First-principles data

We ran LAK on r²SCAN geometries on a Zn atom (neighbours O at 1.94, 1.95, 2.02 and 2.06 Å; nearest metal Ga at 3.03 Å; 3.72 Å from the defect) at an O vacancy holding one H (charge 0; as H on metal; the missing O was bonded to 4 In; nearest metals In at 2.2 Å, In at 2.3 Å, In at 2.6 Å, In at 2.7 Å and Ga at 3.6 Å) in reduced-density amorphous InGaZnO4 (ρ = 5.53 g cm⁻³) (remark: not checked against measurements; a learned potential made the glass; the isotropic part lacks core polarization; this form is never the stable one in HSE06) and found that its isotropic ⁶⁷Zn hyperfine coupling constant is 12.0 MHz, its principal ⁶⁷Zn hyperfine coupling constant of smallest magnitude is 11.1 MHz, its intermediate-magnitude ⁶⁷Zn A-tensor principal component is 11.3 MHz and its ⁶⁷Zn hyperfine coupling A_zz (largest-magnitude principal value) is 13.7 MHz.